Simulation summary

At the HSE06 level, O hopping along O-Si⁴⁺-O in amorphous SiO2, model D (around 40: Si-O-Si 123° and 128°) shows a formation energy relative to the atom in crystalline Si of 3.74 eV, an energy change in the hop of 1.33 eV and a migration barrier of 2.84 eV.
According to HSE06, As hopping along Si⁰-Si¹⁺-O at a thick Si(001)/SiO2 interface, model G (entry 26: Si-Si 2.33 Å, Si-O-Si 137°) has a formation energy relative to the atom in crystalline Si of 2.77 eV, an energy change in the hop of -0.765 eV and a migration barrier of 0.724 eV.
At the PET-MAD (a learned potential) level, the interfacial Si hop via Si⁰-Si³⁺-O in -5.0%-strained Si(110)/SiO$_2$ (model C, entry #79, 2.34 Å Si-Si bond, 162° Si-O-Si angle) shows a formation energy relative to the atom in crystalline Si of 4.05 eV and a migration barrier of 0.415 eV.
At the PET-MAD (a learned potential) level, Rb hopping along O-Si⁴⁺-O at a Si(111)/SiO2 interface, model A (around 4: Si-O-Si 124° and 127°) at -2.4% strain shows a formation energy relative to the atom in crystalline Si of -4.68 eV and an energy change in the hop of -1.83 eV.
According to PET-MAD (a learned potential), Pb migration along Si³⁺-O-Si⁴⁺ at the Si(110)/SiO$_2$ interface under -3.0% strain (model A, across site 18, Si-O-Si angle 143°) has a formation energy relative to the atom in crystalline Si of 1.48 eV and an energy change in the hop of 0.128 eV.
According to HSE06, Si hopping along Si¹⁺-C(for Si¹⁺)-O at a Si(110)/SiO2 interface, model D (entry 51: Si-Si 2.46 Å, Si-O-Si 149°) has a formation energy relative to the atom in crystalline Si of 0.623 eV and an energy change in the hop of -2.62 eV.
According to PET-MAD (a learned potential), Si hopping along CH2(for O)-Si⁴⁺-CH2(for O) at a Si(001)/SiO2 interface, model A (around 19: Si-O-Si 144° and 155°) has a formation energy relative to the atom in crystalline Si of 3.22 eV and an energy change in the hop of 0.525 eV.
At the HSE06 (VASP, on relaxed structures, force limit: 0.02) level, Pb hop along O–Ge–O (Ge for Si⁴⁺, Si(110)/SiO$_2$ interface, model D, around site 32, θ(Si–O–Si) = 158°, 128°) shows a formation energy relative to the atom in crystalline Si of 1.48 eV and a migration barrier of 0.226 eV.
According to PET-MAD (a learned potential), phosphorus diffusion via Si⁰–Si²⁺–O at the -7.0% strained Si(001)/SiO$_2$ interface (model A, entry 20, d(Si–Si) = 2.36 Å, ∠Si–O–Si = 139°) has a formation energy relative to the atom in crystalline Si of 3.26 eV and an energy change in the hop of 1.03 eV.
According to HSE06, B hopping along Si²⁺-O-Si³⁺ at a Si(001)/SiO2 interface, model B (across 19: Si-O-Si 148°) at -1.2% strain has a formation energy relative to the atom in crystalline Si of 3.11 eV, an energy change in the hop of 0.493 eV and a migration barrier of 1.60 eV.
At the HSE06 level, Ge hopping along O-Ge(for Si⁴⁺)-O at a Si(001)/SiO2 interface, model A (around 1: Si-O-Si 118° and 132°) at +1.0% strain shows a formation energy relative to the atom in crystalline Si of 3.10 eV and an energy change in the hop of -0.601 eV.
At the PET-MAD (a learned potential) level, Be hopping along Si⁰-Si¹⁺-O at a Si(111)/SiO2 interface, model E (entry 21: Si-Si 2.38 Å, Si-O-Si 127°) at -1.5% strain shows a formation energy relative to the atom in crystalline Si of 0.606 eV and a migration barrier of 0.0337 eV.
At the PET-MAD (a learned potential) level, Rn hopping along O-Si⁴⁺-O in large amorphous SiO2, model A (around 60: Si-O-Si 125° and 125°) shows a formation energy relative to the atom in crystalline Si of -7.05 eV and an energy change in the hop of 0.136 eV.
At the PET-MAD (a learned potential) level, B hopping along Si⁰-C(for Si³⁺)-O at a rough Si(001)/SiO2 interface (entry 19: Si-Si 2.35 Å, Si-O-Si 140°) shows a formation energy relative to the atom in crystalline Si of 1.96 eV and a migration barrier of 0.117 eV.
According to HSE06, carbon migration along Ge-Si¹⁺-O with germanium in place of Si⁰ in model C of the Si(110)/SiO$_2$ interface (entry 47: Si-Si distance 2.35 Å, Si-O-Si angle 141°) at an applied strain of -2.0% has a formation energy relative to the atom in crystalline Si of 1.91 eV and an energy change in the hop of 1.96 eV.
At the HSE06 (CP2K, on relaxed structures, test path: True) level, Si hopping along C(for Si²⁺)-O-Ge(for Si³⁺) at a Si(111)/SiO2 interface, model A (across 12: Si-O-Si 135°) shows a formation energy relative to the atom in crystalline Si of 0.882 eV and a migration barrier of 2.54 eV.
According to PET-MAD (a learned potential), a-SiO$_2$ model C with S migrating around site 141 along O-Si(IV)-O (Si-O-Si = 165° and 127°) has a formation energy relative to the atom in crystalline Si of 2.54 eV and an energy change in the hop of -0.163 eV.
According to PET-MAD (a learned potential), C migration along Si³⁺-O-Si⁴⁺ at the Si(110)/SiO$_2$ interface under -0.1% strain (model A, across site 4, Si-O-Si angle 129°) has a formation energy relative to the atom in crystalline Si of 4.35 eV and a migration barrier of 1.84 eV.
According to PET-MAD (a learned potential), As hopping along Si³⁺-O-Sn(for Si³⁺) at a Si(110)/SiO2 interface, model A (across 29: Si-O-Si 150°) at +0.7% strain has a formation energy relative to the atom in crystalline Si of 3.89 eV and an energy change in the hop of -0.925 eV.
According to HSE06, Se migration along Si⁴⁺–N–Si⁴⁺ (N on the O site) in a-SiO$_2$ (model B, across 1, ∠Si–O–Si = 114°) has a formation energy relative to the atom in crystalline Si of -0.805 eV, an energy change in the hop of -0.127 eV and a migration barrier of 0.641 eV.
At the HSE06 (VASP, on relaxed structures) level, O-to-O hopping of antimony across Si⁴⁺ in glassy SiO$_2$ (model A, around site 53, ∠SiOSi = 132° and 145°) shows a formation energy relative to the atom in crystalline Si of 1.93 eV, an energy change in the hop of 0.846 eV and a migration barrier of 1.81 eV.
At the HSE06 (CP2K, on relaxed structures) level, Pt migration along O–Si⁴⁺–O at the Si(001)/SiO$_2$ interface (model A, site 16, Si–O–Si angles 140° and 162°) shows a formation energy relative to the atom in crystalline Si of 2.07 eV and a migration barrier of 2.31 eV.
According to PET-MAD (a learned potential), O hopping along Si³⁺-S(for O)-Ge(for Si⁴⁺) at a Si(001)/SiO2 interface, model A (across 2: Si-O-Si 124°) at -3.0% strain has a formation energy relative to the atom in crystalline Si of 1.88 eV and a migration barrier of 1.49 eV.
According to PET-MAD (a learned potential), the C jump along S–Si⁴⁺–O (S on the O site) in Si(110)/SiO$_2$ interface model A strained by -0.1% (around 6, Si–O–Si bond angles of 128° and 138°) has a formation energy relative to the atom in crystalline Si of 3.36 eV and an energy change in the hop of 1.48 eV.